DFT results

According to r2SCAN, orthorhombic hafnium titanium oxide Hf2TiO5 [Cmc21] (at 6 GPa) has a maximum first-shell Hf–neighbour separation r_max of 2.213 Å and a relative change in volume ΔV/V_0 of -3.575 %.
At the r2SCAN level, orthorhombic hafnium cobalt silicide HfCoSi [Pnma] ((001)-plane biaxial strain: -1.2%) shows a maximum first-shell Hf–neighbour separation r_max of 3.330 Å and a relative change in the (001) interplanar spacing of 1.080 %.
At the HSE06 level, ScAgHfS4 [Imma] (-1% uniaxial strain along [010]) shows a maximum first-shell Hf–neighbour separation r_max of 2.555 Å and a strain averaged over the two transverse directions of 0.322 %.
According to r2SCAN, HfCuPb [Pnma] (-1% biaxial strain in the (100) plane) has a maximum first-shell Hf–neighbour separation r_max of 3.349 Å and a relative change in the (100) interplanar spacing of 0.947 %.
At the r2SCAN level, monoclinic hafnium oxide Hf2O3 [C2/m] (uniaxial strain ε = +0.75% along [010]) shows a maximum first-shell Hf–neighbour separation r_max of 2.226 Å and a strain averaged over the two transverse directions of -0.285 %.
At the r2SCAN+D3(BJ) level, monoclinic HfZr2S3Te3 [Cm] (at 6 GPa) shows a maximum first-shell Hf–neighbour separation r_max of 2.481 Å and a relative change in volume ΔV/V_0 of -12.79 %.
According to r2SCAN, monoclinic Hf2TiSiO8 [P2/m] (at 6 GPa) has a maximum first-shell Hf–neighbour separation r_max of 2.083 Å and a relative change in volume ΔV/V_0 of -2.278 %.
According to r2SCAN, monoclinic hafnium zirconium palladium germanide Hf3ZrPd4Ge4 [Cm] (uniaxial strain ε = +0.5% along [100]) has a maximum first-shell Hf–neighbour separation r_max of 3.339 Å and a strain averaged over the two transverse directions of -0.126 %.
At the HSE06 level, HfAl2F8 [C2/m] (+1% biaxial strain in the (010) plane) shows a maximum first-shell Hf–neighbour separation r_max of 2.001 Å and a relative change in the (010) interplanar spacing of -0.306 %.
According to r2SCAN, OI-HfO2 has a maximum first-shell Hf–neighbour separation r_max of 2.201 Å.
At the r2SCAN level, HfGe2 [Cmcm] (+1.5% uniaxial strain along [100]) shows a maximum first-shell Hf–neighbour separation r_max of 3.135 Å and a strain averaged over the two transverse directions of -0.438 %.
According to r2SCAN, monoclinic ordered Hf0.25Ti0.75O2 [Cm] ((100)-plane biaxial strain: -2%) has a maximum first-shell Hf–neighbour separation r_max of 2.159 Å and a relative change in the (100) interplanar spacing of 2.997 %.